Computed values

We ran r2SCAN+rVV10 on Y3C (space group Immm) and found that its rms displacement along one axis at 0 K (Y) is 0.041 Å and its rms displacement along one axis at 0 K (C) is 0.065 Å.